At the r2SCAN meta-GGA level, lime (CaO) (biaxially strained by -3% in the (111) plane) shows a lattice parameter a of 4.742 Å, a mass density of 3.498 g/cc, an average nearest-neighbor distance of 2.371 Å, a shortest Ca nearest-neighbour distance of 2.371 Å, a first-shell Ca bond distance (max.) of 2.371 Å and a relative change in the (111) interplanar spacing of 1.757 %. Measurements on unstrained CaO (Fm-3m) find a density of 3.35 g/cm³ (theoretical density). Measurements on unstrained CaO (sodium chloride structure, Fm-3m) find a = 4.8 Å (298 K).
At the r2SCAN meta-GGA level, ordered Ba2SnSe0.5S3.5 (space group P1, no. 1) shows a lattice parameter a of 7.166 Å, a cell parameter along the b axis of 7.196 Å, a lattice parameter c of 8.821 Å, a mass density of 4.199 g/cc, an average nearest-neighbor distance of 2.623 Å and an avg. distance from Sn to its 4 NNs of 2.408 Å.
At the r2SCAN meta-GGA level, ordered SrMg0.5Zn0.5 (space group P4/mmm, no. 123) shows a lattice parameter a of 3.937 Å, a lattice parameter c of 8.499 Å, a mass density of 3.340 g/cc, an average nearest-neighbor distance of 3.436 Å, a shortest Sr nearest-neighbour distance of 3.365 Å and a first-shell Sr bond distance (max.) of 3.937 Å.
According to r2SCAN meta-GGA, K2TeBr4I2 (space group I4/m, no. 87) (biaxially strained by -1.5% in the (001) plane) has a lattice parameter a of 7.522 Å, a lattice parameter c of 11.69 Å, a mass density of 3.913 g/cc, an average nearest-neighbor distance of 2.949 Å, a shortest Br nearest-neighbour distance of 2.719 Å and a first-shell Br bond distance (max.) of 2.719 Å.
At the r2SCAN meta-GGA level, ordered Sn0.125Si0.875 (space group P3m1, no. 156) shows a lattice parameter a of 3.925 Å, a lattice parameter c of 13.05 Å, a mass density of 3.007 g/cc and an average nearest-neighbor distance of 2.388 Å.
At the r2SCAN meta-GGA level, Ti3GaC (space group Pm-3m, no. 221) shows a lattice parameter a of 4.146 Å, a mass density of 5.250 g/cc, an average nearest-neighbor distance of 2.245 Å and an avg. distance from C to its 6 NNs of 2.073 Å.
According to r2SCAN meta-GGA, WZ InAs (under uniaxial strain of +1% in the [11-20] direction) has a lattice parameter a of 4.309 Å, a lattice parameter c of 7.071 Å, a mass density of 5.504 g/cc, an average nearest-neighbor distance of 2.643 Å, a shortest As nearest-neighbour distance of 2.643 Å and a first-shell As bond distance (max.) of 2.653 Å. Measurements on unstrained InAs (wurtzite, P63mc) find a = 4.274 Å. Measurements on unstrained InAs (zincblende, F-43m) find a density of 5.67 g/cm³ (300 K).
According to GGA-PBEsol, CdI2-type PdTe2 has a lattice parameter a of 4.036 Å, a lattice parameter c of 5.085 Å, a mass density of 8.372 g/cc, an average nearest-neighbor distance of 2.697 Å and an avg. distance from Pd to its 6 NNs of 2.697 Å. When it is measured, a = 4.037, c = 5.126 Å (Cd(OH)2 type, 293 K, X-ray powder diffraction) and the density is 8.29 g/cm³ (CdI2 type, polycrystal).
According to r2SCAN meta-GGA, CaCN2 (space group R-3m, no. 166) has a lattice parameter a of 3.689 Å, a lattice parameter c of 14.83 Å, a mass density of 2.284 g/cc and an average nearest-neighbor distance of 1.539 Å. In the lab, CaCN2 (R-3m) shows a = 3.67, c = 14.85 Å (CsCl2I type) and a density of 2.29 g/cm³ (hexagonal, 298 K).
According to r2SCAN meta-GGA, Sc2MnAuC (space group P4/mmm) (remark: not the ground state) has a lattice parameter a of 4.537 Å, a lattice parameter c of 3.923 Å, a mass density of 7.276 g/cc, an average nearest-neighbor distance of 2.292 Å, a shortest C nearest-neighbour distance of 1.962 Å and a first-shell C bond distance (max.) of 1.962 Å.
According to r2SCAN meta-GGA, MoSbF6 (space group R-3, no. 148) (remark: doubtful: two programs disagree under PBEsol) has a lattice parameter a of 5.367 Å and a lattice parameter c of 15.18 Å.
At the r2SCAN meta-GGA level, SiC (space group Imm2, no. 44) (biaxially strained by +1.6% in the (100) plane) shows a lattice parameter a of 3.081 Å, a cell parameter along the b axis of 9.539 Å, a lattice parameter c of 4.572 Å, a mass density of 2.973 g/cc, an average nearest-neighbor distance of 1.785 Å and a shortest Si nearest-neighbour distance of 1.903 Å. Experiment gives unstrained SiC (hexagonal, P63mc) a density of 3.21 g/cm³ (293 K).